Calculated properties

a learned potential, on a structure that the potential relaxed and DFT didn't predicts that orthorhombic Hf3Ni4Be4 in Immm has a volume after relaxation with a machine-learning interatomic potential instead of DFT of 12.67 A^3/atom, an E_f (MLIP energy and geometry, not DFT-relaxed) of -0.326 eV per atom and an energy relative to competing phases from a machine-learning potential, on a geometry optimized with the potential but not with DFT of 113 meV/atom. r2SCAN predicts that monoclinic CsBeSi3P5 in C2/c has a weighted surface energy γ̄ (Wulff shape) of 0.48 J/m², a Wulff area ratio A_{hkl}/A_total for the dominant form of 62 %, an equilibrium morphology flatness of 2.97, a Wulff shape elongation of 1.09, an ECS sphericity of 0.72 and an E_form (5 nm NP) of -0.339 eV per atom. r2SCAN predicts that monoclinic SrSi4O9 in C2/m has a calculated density of 2.99 g/cm3 and an atomization energy per atom of 6.34 eV per atom. r2SCAN gives the (110) tetragonal PbVO3 surface an ionization potential of 4.35 eV. r2SCAN+rVV10 gives monoclinic K2Nd18Te21 in C2/m a bulk modulus K of 42 GPa. r2SCAN+U predicts that cubic zinc cobaltite in Fd-3m has a volume of 9.4 A^3/atom. r2SCAN gives the (021) monoclinic NaLiHgZnGa2S6 surface in C2 a surface energy of 0.45 J/m². RPBE predicts that the (010) monoclinic Co18Ge17B surface in Cm (remark: on the Ge11B side of (010), with the saddle 0.30 eV below the gas) has a RPBE activation energy for H2O dissociation from the gas phase of 0.00 eV. HSE06 gives orthorhombic Y3SbO6 in Ibca a volume of 15.1 A^3/atom. RPBE gives the (10-11) surface of Mo3S4 in R-3 an Ead of H using RPBE of 0.20 eV, a RPBE-calculated adsorption energy E_ads for OH of -0.03 eV and a RPBE adsorption energy difference ΔE_H − ΔE_OH of 0.23 eV. HSE06 predicts that hexagonal Ca3TeSe2 in P63/mmc has a calculated VBM–CBM gap of 2.27 eV. As measured, Fe3Al (Fm-3m) has a saturation magnetisation of 1.4 T. As measured, Fe3Al (bcc, CsCl superlattice) has an ordered moment of 2.14 μB (for Fe, Fe II site). r2SCAN predicts that tetragonal triiron aluminide in P4/mmm has a largest atomic magnetic moment of 2.76 μ_B, a μ0M of 1.77 T, an unsigned degree of spin polarisation at EF of 24 % and an E(lowest non-FM order) − E(FM) of 35 meV per magnetic atom.